According to PET-OMat-S (machine-learned potential), the (10-10) surface of Ti5Ta (space group P-62m) (13.0 Å film) has a γ_surf of 1.77 J/m².